Simulation summary

compound & system & method & remark & result \\
\hline
EtCOOH adsorbed on Si(100)-(2×1), with one H on each dimer atom & coverage 0.85 per nm², intact & rev-vdW-DF2//r²SCAN+rVV10 & not checked against measurements; at best metastable, as a reacted form is lower in r2SCAN+rVV10 & adsorption energy (negative if bound) -0.34 eV \\
EtCOOH adsorbed on amorphous SiO2 with 4.1 Si-CH3 per nm² & coverage 0.69 per nm², intact & rev-vdW-DF2//r²SCAN+rVV10 & not checked against measurements; one small patch, and a learned potential made the glass; at best metastable, as a reacted form is lower in r2SCAN+rVV10 & adsorption energy (negative if bound) -0.55 eV \\
Co(CO)4 adsorbed on Co/Si-terminated CoSi2(110) & - & optB88-vdW//rev-vdW-DF2 & the same calculation in rev-vdW-DF2 missed its lab check; a pose with a barely broken bond is lower; some starts fell apart, so it may be short-lived & adsorption energy E_ads (negative = bound) -1.77 eV; formation energy referenced to solid Co and gas-phase CH4, H2O and H2 6.45 eV \\
AlMe3 adsorbed on amorphous Al2O3 with 7.2 F per nm² & coverage 0.90 per nm², intact & RPA+rSE@PBEsol//r²SCAN+rVV10 & not checked against measurements; partly dissociated, with a bond stretched by over 18%; one small patch, and a learned potential made the glass; counts from the monomer, though the vapour can be largely dimers; the surface is metastable, as it has a lower form; at best metastable, as a reacted form is lower in r2SCAN+rVV10; a bond of the surface opens & adsorption energy (negative if bound) -1.33 eV \\
AlCl3 adsorbed on bare anatase TiO2(101) & coverage 0.86 per nm², intact & RPA+rSE@PBEsol//r²SCAN+rVV10 & not checked against measurements; counts from the monomer, though the vapour can be largely dimers & adsorption energy (negative if bound) -2.92 eV \\
adsorbed H atom on the bare (110) surface of NiAl & coverage 1.08 per nm² & r²SCAN+rVV10 & this method missed its lab check & adsorption energy (negative if bound) -2.77 eV; ΔE_ads relative to ½ H2(g) -0.44 eV \\
SiMe3(NHSiMe3) adsorbed on TiN(111), with a full layer of O in the places of the next N & coverage 0.68 per nm², intact & r²SCAN+rVV10 & not checked against measurements; an idealized termination; a bond of the surface opens & adsorption energy (negative if bound) -1.13 eV \\
phenol adsorbed on Si0.5Ge0.5(100)-(2×1), with one H on each dimer atom & coverage 0.82 per nm², intact & ωB97M-V//r²SCAN+rVV10 & not checked against measurements; one random arrangement of the alloy & adsorption energy (negative if bound) -0.43 eV \\
CH3I adsorbed on the Co (0001) facet & - & optB88-vdW//rev-vdW-DF2 & the same calculation in rev-vdW-DF2 missed its lab check & adsorption energy E_ads (negative = bound) -0.93 eV; formation energy (gas-phase references: CH4, HI, H2) -0.30 eV \\
CH4 adsorbed on hydroxylated monoclinic HfO2(001), with 7.6 bridging OH per nm² & coverage 0.95 per nm², intact & rev-vdW-DF2//r²SCAN+rVV10 & not checked against measurements & adsorption energy (negative if bound) -0.18 eV \\
SiH2 on unpassivated C54-TiSi2(001) & coverage 0.64 per nm², intact & rev-vdW-DF2 & not checked against measurements; the thin slab distorts; the surface is metastable, as it has a lower form & adsorption energy (negative if bound) -3.45 eV \\
CO adsorbed on germanium (100)-(2×1) terminated with one H per dimer atom & coverage 0.78 per nm², intact & HSE06-D3//r²SCAN+rVV10 & not checked against measurements & adsorption energy (negative if bound) -0.21 eV \\
Cl* on Mo-precovered, Si-terminated tetragonal MoSi2(112) (19.4 Mo/nm²) & 1.24 nm² cell & RPBE//rev-vdW-DF2 & the same calculation in rev-vdW-DF2 missed its lab check on clean surfaces; the surface itself rearranges; the layer rearranges into a lower form than its reference & adsorption energy E_ads (negative = bound) -4.62 eV; ΔE_ads relative to the clean surface (positive = weaker adsorption) -1.16 eV \\
NH3 adsorbed on the clean Mo(110) surface & coverage 0.89 per nm², intact & rev-vdW-DF2 & the same calculation in r2SCAN+rVV10 missed its lab check & adsorption energy (negative if bound) -1.12 eV \\
adsorbed AlBr3 on Al-terminated Al3Ti(110) & - & rev-vdW-DF2 & this method missed its lab check & adsorption energy E_ads (negative = bound) -2.20 eV; formation energy with Al(s), HBr(g) and H2(g) as reference states -5.19 eV \\
adsorbed SiCl2F2 on Si-terminated NiSi2(111) & - & optB88-vdW//rev-vdW-DF2 & the same calculation in rev-vdW-DF2 missed its lab check & adsorption energy E_ads (negative = bound) -0.42 eV; reaction energy of formation from gaseous HF, SiH4, HCl and H2 -4.71 eV \\
RuCpEt(CO)2 adsorbed on β-Si3N4(0001) with 6.0 NH2 and 6.0 NH per nm² & coverage 0.67 per nm², intact & HSE06-D3//r²SCAN+rVV10 & not checked against measurements & adsorption energy (negative if bound) -0.67 eV \\
adsorbed CH3OH on Si-terminated TaSi2(10-12) & - & optB88-vdW//rev-vdW-DF2 & the same calculation in rev-vdW-DF2 missed its lab check & adsorption energy E_ads (negative = bound) -0.62 eV; formation energy (gas-phase references: CH4, H2O, H2) 0.53 eV \\
Co/Si-terminated CoSi(100) with adsorbed H2O & - & r²SCAN+rVV10//rev-vdW-DF2 & the same calculation in rev-vdW-DF2 missed its lab check; the slab's lower magnetic state isn't used & adsorption energy E_ads (negative = bound) -0.85 eV \\
cyclo[CH(CH(CH3)2)CH2CH2CH(CH3)CH2CH2] adsorbed on Ru(10-15) & - & r²SCAN+rVV10//rev-vdW-DF2 & the same calculation in rev-vdW-DF2 missed its lab check & adsorption energy E_ads (negative = bound) -1.70 eV; reaction energy of formation from gaseous CH4 and gaseous H2 5.40 eV \\
(benzene)(1,3-cyclohexadiene)ruthenium adsorbed on bare RuO2(110) & coverage 0.85 per nm², intact & r²SCAN+rVV10 & this method missed its lab check; partly dissociated, with a bond stretched by over 18%; the slab's magnetism is unchecked; the slab's magnetism is probably much exaggerated; at best metastable, as a reacted form is lower in r2SCAN+rVV10 & adsorption energy (negative if bound) -1.81 eV \\
benzotriazole adsorbed on bare Rh(111) & coverage 1.01 per nm², intact & vdW-DF2 & the same calculation in r2SCAN+rVV10 missed its lab check & adsorption energy (negative if bound) -0.46 eV \\
CH3I on the γ-TiAl(110) surface terminated by Al & - & RPBE//rev-vdW-DF2 & the same calculation in rev-vdW-DF2 missed its lab check & adsorption energy E_ads (negative = bound) -0.01 eV; formation energy (gas-phase references: CH4, HI, H2) 0.73 eV \\
MgCp2 adsorbed on a free monolayer of MoS2, with one top S in 16 missing & coverage 0.72 per nm², intact & ωB97M-V//r²SCAN+rVV10 & not checked against measurements & adsorption energy (negative if bound) -0.68 eV \\
InMe3 adsorbed on Ir(111), with a quarter layer of O in fcc hollows (2×2) & coverage 0.98 per nm², intact & rev-vdW-DF2 & not checked against measurements; at best metastable, as a reacted form is lower in r2SCAN+rVV10 & adsorption energy (negative if bound) -0.95 eV \\
atomic O adsorbed on fluorinated wurtzite ZnO(0001), with 5.6 bridging F per nm² & coverage 0.92 per nm² & ωB97M-V//r²SCAN+rVV10 & not checked against measurements; the slab has an unscreened polarization field; a bond of the surface opens & adsorption energy (negative if bound) -1.92 eV; ΔE_ads relative to ½ O2(g) 0.76 eV \\